{"compound": "(210)-oriented ZrHf₃BN₃ surface", "space_group": "Pm-3m", "system": "top layer HfZrN₂, then Hf₂BN", "method": "r²SCAN", "work function [eV]": 2.48}